Compound	Symmetry	Case	Functional	Remark	Result
Al₈Ag₇Ni	Pm3̄m	-	EAM (force field)	-	mean atomic volume 17.5 A^3/atom
Tl₅Cl₃Br₂	C2/m	-	DFT-PBEsol	-	hole eff. mass (directional harmonic avg.) 0.451 m₀; arithmetic mean of the Voigt and Reuss shear moduli 6.26 GPa; isotropic Young's modulus in the Voigt–Reuss–Hill (VRH) scheme 16.88 GPa; ν_VRH 0.349; aggregate compressional wave velocity V_P 2.042 km s⁻¹
θ-CuAl₂	I4/mcm	(101) face, 7.5 Å film	DFT (LDA)	-	DOS within ~0.2 eV of E_F 0.330 states/eV per atom
NbAg₃Se₂Te₂	Cmm2	-	PBEsol+DMFT	-	largest lasting magnetic moment of any d shell in the paramagnetic regime 0.000 μ_B; largest instantaneous d-shell moment m_inst 1.701 μ_B
Al6PAs5	C2	(100) surface, 12.0 Å film	DFT-PBEsol	-	VBM depth below vacuum 5.42 eV
HgRbCsTe	F4̄3m	As(Te) center, 1 in 8	PET-OMat-S (machine-learned potential)	-	substitution energy E_sub 2.50 eV
AuRb₂Cl	R3̄m	(101̄0) face, 6.8 Å film	DFT-HSE06	-	γ_surf 0.25 J m⁻²
Sn₃In₄O₁₂	P1	Hg(In) center (site 3 of 4), 1 in 8	DFT-HSE06	-	lattice parameter along the a axis 6.158 Å; cell length b 6.297 Å; cell length c 6.257 Å; average distance from the dopant site to its 6 nearest neighbors 2.266 Å; volumetric strain based on volume per atom 0.763 %
SnIn₂YSe₄	P2/m	Se(Sn)⁰ center, 32-atom cell, from the pure elements	PET-OMAD-S (machine-learned potential)	doubtful: the cell's symmetry or starting geometry may have kept it from a lower structure	energy of formation 1.49 eV
Al₃Fe₂Si	Fd3̄m	Au(Fe) center, 1 in 8	AM05+SOC	-	DOS within ~0.4 eV of E_F 0.562 states/eV per atom; net spin magnetic moment per cell 1.551 μ_B; maximum atom-resolved spin moment 0.335 μ_B; maximum magnitude of the site-projected orbital moment 0.010 μ_B
rock-salt cadmium(II) oxide	-	-	DFT-PBEsol	-	DOS within ~0.4 eV of E_F 0.315 states/eV per atom; arithmetic mean of the Voigt and Reuss shear moduli 49.12 GPa; isotropic Young's modulus in the Voigt–Reuss–Hill (VRH) scheme 132.5 GPa; elastic stiffness constant C11 217.5 GPa; elastic stiffness constant C12 110.5 GPa; elastic stiffness constant C44 46.40 GPa
Ga₂Cu₂ScY	P3̄m1	Ti(Sc) center, 1 in 6	DFT-HSE06	-	substitution energy E_sub 0.74 eV
VRh2Pt	Ama2	(100) surface, 6.5 Å film	MS1	-	DOS within ~0.2 eV of E_F 1.174 states/eV per atom
Zn₄KP₃	R3̄m	(112̄0) face, 4.0 Å film	DFT-HSE06	-	theoretical band gap 2.38 eV
TiZrGe₂Te₂	P4mm	V(Ge)⁰ center, 24-atom cell, from the pure elements	vdW-DF3-opt2	-	energy of formation 1.63 eV
CrW₃CN₃	P3m1	Cr(W)⁰ center (site 2 of 3), 32-atom cell, from the pure elements	DFT-HSE06	doubtful: it includes the strain energy of another functional's geometry	energy of formation 0.87 eV
Al₂InBP₄	C2	Si(B) center, 1 in 6	SevenNet-l3i5 (machine-learned potential)	-	substitution energy E_sub -1.43 eV
Sn₂Ag₂SiGeSe₈	C2	-	MACE-MPA-0 (machine-learned potential)	-	arithmetic mean of the Voigt and Reuss shear moduli 3.92 GPa; isotropic Young's modulus in the Voigt–Reuss–Hill (VRH) scheme 10.91 GPa; highest Gamma-point phonon wavenumber of the calculated cell 373.1 cm-1; ν_VRH 0.392; aggregate compressional wave velocity V_P 2.143 km s⁻¹; aggregate shear-wave velocity V_S 0.904 km s⁻¹
Co3Ag	P-6m2	-	DFT-r2SCAN	-	B_0 166 GPa
monoclinic V₆C₅	C2/m	Vac(C)⁰ center (site 1 of 3), 33-atom cell	DFT-r2SCAN	-	average nearest-neighbor outward relaxation at the defect site 0.055 Å; maximum displacement of a host atom from its unrelaxed position 0.075 Å
SnZn₂SiP₄	I4̄	Ge(P) center, 1 in 16	DFT-PBEsol	-	theoretical widest band gap in the vicinity of the Fermi level 0.622 eV; theoretical energy gap between occupied and unoccupied states 0.000 eV
Ni₅Ir₃Si₈	Cm	V(Ni)⁰ center (next to 2 Ir, 2 Ni and 6 Si), 32-atom cell	DFT-HSE06	-	DOS within ~0.4 eV of E_F 0.171 states/eV per atom
NiCeB₄	I4/mmm	V(Ni)⁰ center, 24-atom cell	N12	-	DOS within ~0.4 eV of E_F 1.138 states/eV per atom
CaSc4Zn5	P4/mmm	(101) surface, 13.2 Å film	HISS	-	DOS within ~0.2 eV of E_F 0.518 states/eV per atom